At the r²SCAN+rVV10//rev-vdW-DF2 level, *Ir(CH₂CHCHCH₂) + *O → *Ir(CH₂CHCHCH) + *OH on Ir(100) (remark: this method puts whole depositions too far uphill) shows an energy of reaction with all species adsorbed separately of -0.22 eV. According to r²SCAN+rVV10//rev-vdW-DF2, the reaction ZrCp2Cl* + Al(CH3)3Cl* → Zr(CH3)Cp2Cl* + Al(CH3)2Cl* on Al-terminated D023-ZrAl3(110) (remark: this method puts whole depositions too far uphill) has an energy of reaction with all species adsorbed separately of -0.20 eV. At the RPBE//rev-vdW-DF2 level, the elementary step SiHCH₃* → CH₃* + SiH* on CoSi₂(110) with mixed Co/Si termination (remark: not checked against measurements) shows an energy of reaction with all species adsorbed separately of 0.02 eV. According to RPBE//rev-vdW-DF2, the splitting of surface-bound SiH₃Cl into surface-bound SiH₂Cl and H on the Co/Si-terminated (100) face of CoSi already carrying 8.5 adsorbed chlorine atoms per square nanometer (A = 1.17 nm²) (remark: not checked against measurements; the surface itself rearranges; an adsorbed state may be short-lived; the layer rearranges into a higher form than its reference, and a lower one may exist) has an energy of reaction with all species adsorbed separately of 1.37 eV. According to r²SCAN+rVV10//rev-vdW-DF2, the transfer of one hydrogen atom from Si₃H₈* to the surface, leaving SiH₃SiH₂SiH₂*, on NiSi(111) (Ni/Si-terminated, 2.6 preadsorbed PF₃/nm²) (A = 1.16 nm²) (remark: not checked against measurements; an adsorbed state may be short-lived) has an energy of reaction with all species adsorbed separately of -1.46 eV. According to rev-vdW-DF2, the reaction ZrCp2Cl2* + H* → ZrCpCl2* + CpH* on Si-terminated ZrSi2(021) (axes c < a < b) (remark: this method puts whole depositions too far uphill) has an energy of reaction with all species adsorbed separately of -0.89 eV. At the RPBE//rev-vdW-DF2 level, the reaction HfCpCl3* → HfCl3* + (Cp)* on Hf/N-terminated HfN(100) (remark: this method puts whole depositions too far uphill) shows an energy of reaction with all species adsorbed separately of 0.44 eV. According to rev-vdW-DF2, C₂H₅* → CH₃CH* + H* on the Al-terminated NiAl(100) surface (remark: not checked against measurements) has an energy of reaction with all species adsorbed separately of -0.15 eV. At the RPBE//rev-vdW-DF2 level, the reaction H2O* → OH* + H* on Ru(10-15) precovered with 1.2 dmbd per nm² (1.69 nm² cell, dmbd: 2,3-dimethylbutadiene) (remark: not checked against measurements) shows an energy of reaction with all species adsorbed separately of -0.91 eV. At the optB88-vdW//rev-vdW-DF2 level, the elementary step SiH₃N(C(CH₃)(NCH(CH₃)₂))(CH(CH₃)₂)* → SiH₂N(C(CH₃)(NCH(CH₃)₂))(CH(CH₃)₂)* + H* over Co(0001) (remark: not checked against measurements; a lower, chelated state may have been missed) shows an energy of reaction with all species adsorbed separately of -2.10 eV. At the HSE06-D3(BJ)//r²SCAN+rVV10 level, the reaction Cl(g) + H* → HCl(g) (abstraction by a radical) at a surface Ge atom on H-terminated Ge(001)-(2×1) (surface supercell of 2.56 nm²) (remark: not checked against measurements; the path is probably at a poor site) shows an E_rxn (separated products vs. separated reactants) of -1.42 eV, an energy of reaction from isolated reactants to adsorbed products, before any product desorbs of -1.70 eV and a desorption energy of the volatile product of 0.28 eV. According to optB88-vdW//rev-vdW-DF2, the cleavage of CF₂C(O)CC(CF₃)O* into CF₃C(O)CC(CF)O* and F* on the Al/Cu-terminated (101) surface of θ-phase CuAl₂ (remark: not checked against measurements) has an energy of reaction with all species adsorbed separately of -1.52 eV. At the r²SCAN+rVV10//rev-vdW-DF2 level, cyclo[CH(SiI₂)CHCHCHCH]* + * → cyclo[CH(SiI)CHCHCHCH]* + I* on Ti₅Si₃(0001) (Si/Ti-terminated) (remark: not checked against measurements; the surface itself rearranges; run without spin, with rev-vdW-DF2's change with spin added; the program warned about an electronic state) shows an energy of reaction with all species adsorbed separately of -1.72 eV. At the r²SCAN+rVV10//rev-vdW-DF2 level, the reaction SiCH3* + H* → CH4* + Si* on Sc/Si-terminated ScSi(010) (axes c < a < b) (remark: not checked against measurements) shows an energy of reaction with all species adsorbed separately of -0.41 eV. At the rev-vdW-DF2 level, the reaction Ta(CH3O)2(NH3)* → Ta(CH3O)2(NH2)* + H* on N-terminated ε-TaN(10-11) (remark: this method puts whole depositions too far uphill) shows an energy of reaction with all species adsorbed separately of -1.40 eV. According to r²SCAN+rVV10//rev-vdW-DF2, *CHCHCHCHCCHCH + *O → *CHCHCCHCHCHC + *OH on Rh(100) (remark: not checked against measurements) has an energy of reaction with all species adsorbed separately of -0.22 eV. According to HSE06-D3(BJ)//r²SCAN+rVV10, the etch step (*Ge)GeBr3 + HBr(g) → *GeH + GeBr4(g) (HBr breaking the last Ge-Ge back bond; once the site has reacted with 2 HBr) on Ge(100)-(2×1), with one Br on each dimer atom (1.28 nm² cell) (remark: not checked against measurements; includes the strain of a crowded layer; may include the relief of strain in an etched pit) has an energy of reaction for infinitely separated reactants and products of -0.60 eV, a ΔE_rxn from isolated reactants to adsorbed products (before desorption) of -1.22 eV and an E_des of the gaseous product of 0.62 eV. According to ωB97M-V//r²SCAN+rVV10, the ligand transfer F* + Zn(CH3)2 → CH3* + ZnF(CH3), which hands CH3 to a top La atom (originally bonded to 9 F) on LaF₃(0001) surface (cell area 1.33 nm²) (remark: not checked against measurements; the ligand ends on another atom) has a reaction energy at infinite separation of both reactants and products of 1.87 eV and an energy to desorb the gaseous product of 0.89 eV. According to rev-vdW-DF2 on r²SCAN+rVV10 geometries, the reaction Ge-Se + HF → Ge-F + H-Se of one molecule with one Ge-Se bond in vitreous GeSe₂ (3 typical bonds, averaged) (remark: the same calculation in r2SCAN+rVV10 missed its lab check on reaction energies; a learned potential made the glass; at some sites it includes a lasting rearrangement of the glass) has a ΔE_rxn (vs. free molecule + empty glass, negative = favourable) of 0.32 eV. According to rev-vdW-DF2//r²SCAN+rVV10, the etch step *Al + *OH + HF(g) + HF(g) → *Al-F + HF(g) + H2O(g) (HF turning OH into H2O, with a second HF as the proton's relay) on hydroxylated α-Al2O3(0001), with 15.3 bridging OH per nm² (1.37 nm² cell) (remark: not checked against measurements) has a minimum ΔE_rxn over the sites sampled (separated reactants → separated products) of -0.70 eV. At the optB88-vdW//rev-vdW-DF2 level, MoO₂Br₂* + SiH₃* → MoO₂Br* + SiH₃Br* on Mo/Si-terminated t-MoSi₂(110) (remark: this method puts whole depositions too far uphill) shows an energy of reaction with all species adsorbed separately of 0.22 eV. At the rev-vdW-DF2 on r²SCAN+rVV10 geometries level, the reaction Si-O + H2 → Si-H + H-O of one molecule with one Si-O bond in vitreous La₂Si₂O₇ (single site picked for low TS energy, d(Si–O) = 1.63 Å, attacked Si coordination 4 O, leaving O coordination 1 Si + 2 La, angles to the bond at that O = 99°, 124°) (remark: the same calculation in r2SCAN+rVV10 missed its lab check on reaction energies; a learned potential made the glass; other bonds change too; the search is unsure in glasses with a metal; includes a lasting rearrangement of the glass) shows a ΔE_rxn (vs. free molecule + empty glass, negative = favourable) of 0.55 eV. According to r²SCAN+rVV10, the reaction Ga(CH3)2* → GaCH3* + CH3* (decomposition of an adsorbed fragment; the group's CH3 moves to a surface Al atom that is three or more bonds from its site, and its Ga atom bonds to a surface N atom that is two bonds from its site) at two bonded surface atoms (Al-H and N-Ga(CH3)2) on otherwise unpassivated AlN(101̄0) surface (surface supercell of 1.23 nm²) (remark: not checked against measurements) has an energy of reaction of -0.03 eV and an E_rxn to the product, at the best site located of -0.20 eV. At the r²SCAN on r²SCAN+rVV10 geometries level, the reaction Ta-N + HCl → Ta-Cl + H-N of one molecule with one Ta-N bond in vitreous Ta₃N₅ (one typical site: 2.06 Å bond, attacked Ta with 5 N neighbors, leaving N with 4 Ta neighbors, angles to the bond 100°, 112° and 134°) (remark: the same calculation in r2SCAN+rVV10 missed its lab check on reaction energies; a learned potential made the glass; other bonds change too; the search is unsure in glasses with a metal; the molecule splits at another bond first; the attacked bond doesn't fully break) shows a ΔE_rxn (vs. free molecule + empty glass, negative = favourable) of 2.31 eV. At the ωB97M-V//r²SCAN+rVV10 level, the ligand transfer Cl* + Al(CH3)3 → CH3* + AlCl(CH3)2, which hands CH3 to a top Hf atom (originally bonded to 4 O and 3 Cl) on chlorinated monoclinic HfO₂(1̄11) surface at a Cl coverage of 9.2 nm⁻² (cell area 1.31 nm²) (remark: not checked against measurements; a far lower form of the product probably exists; includes the strain of a crowded layer) shows a reaction energy at infinite separation of both reactants and products of 0.30 eV, an energy of reaction from the isolated reactants to the adsorbed products, without desorption of -0.19 eV and an energy to desorb the gaseous product of 0.49 eV. According to rev-vdW-DF2//r²SCAN+rVV10, the reaction OH* + N2H4 → NHNH2* + H2O (surface group's replacement) on hydroxylated rutile SnO₂(110) (4.7 terminal OH nm⁻², 4.7 bridging OH nm⁻²) (surface supercell of 1.29 nm²) (remark: not checked against measurements; other bonds change too; sensitive to the slab's thickness) has an E_rxn (separated products vs. separated reactants) of -0.28 eV and a desorption energy of the volatile product of 0.02 eV. According to r²SCAN+rVV10//rev-vdW-DF2, the reaction (Cp)* → CHCHCHCHCH* on Si-terminated Mo5Si3(110) (remark: not checked against measurements) has an energy of reaction with all species adsorbed separately of -0.34 eV. According to HSE06-D3(BJ)//r²SCAN+rVV10, the reaction O-H* + O-B(OH)2* → (O)2B(OH)* + H2O (condensation; following O-H* + BCl3 → O-BCl2* + HCl and then O-BCl2* + H2O → O-BCl(OH)* + HCl and then O-BCl(OH)* + H2O → O-B(OH)2* + HCl; the grafted B is bonded to one O of the surface) on amorphous SiO2 with 4.1 OH per nm² (1.45 nm² cell) (remark: not checked against measurements; one patch of a glass that a learned potential made) has a reaction energy including product desorption of 0.21 eV, a ΔE_rxn (separated products, best site found) of 0.07 eV, a reaction energy to the adsorbed products, before desorption of -0.18 eV and a desorption energy of the volatile product of 0.39 eV. At the rev-vdW-DF2 level, the surface reaction Si₃H₈* → SiH₃SiHSiH₃* + H* on CsCl-type RuSi (110), Ru/Si-terminated, carrying 7.2 Cl per nm² beforehand (A = 0.97 nm²) (remark: not checked against measurements; the surface itself rearranges; the layer rearranges into a higher form than its reference, and a lower one may exist; it may split as it lands; an adsorbate has partly split; an adsorbed state may be short-lived) shows an energy of reaction with all species adsorbed separately of 0.22 eV. According to r²SCAN+rVV10, the reaction Sb(CH3)3(g) → Sb(CH3)2* + CH3* (dissociative adsorption; Sb(CH3)2 goes to the Si rest atom and CH3 to the Si adatom) at an adatom and the nearest rest atom (bare Si and bare Si) on clean Si(111)-2×2 adatom surface (surface supercell of 1.54 nm²) (remark: not checked against measurements) has an energy change on going from the separated reactants to the product of -2.60 eV. At the r²SCAN on r²SCAN+rVV10 geometries level, the reaction Si-Si + HCl → Si-Cl + H-Si of one molecule with one Si-Si bond in amorphous SiOₓ with x = 1.75 (modelled as Si40O70) (at one 2.29 Å bond picked as typical, with the attacked Si bonded to 3 O and 1 Si, and the leaving Si to 3 O and 1 Si at angles of 108°, 109° and 111° to the bond) (remark: the same calculation in r2SCAN+rVV10 missed its lab check on reaction energies; the glass is a bond-switching model) shows a ΔE_rxn (vs. free molecule + empty glass, negative = favourable) of 0.72 eV. According to PBE0-D3(BJ) on r²SCAN+rVV10 geometries, the reaction Si-O + H2 → Si-H + H-O of one molecule with one Si-O bond in amorphous SiOₓ with x = 1.5 (modelled as Si44O66) (at one 1.65 Å bond picked for a low product, with the attacked Si bonded to 2 O and 2 Si, and the leaving O to 2 Si at an angle of 153° to the bond) (remark: the same calculation in r2SCAN+rVV10 missed its lab check on reaction energies; the glass is a bond-switching model) has a ΔE_rxn (vs. free molecule + empty glass, negative = favourable) of 0.52 eV.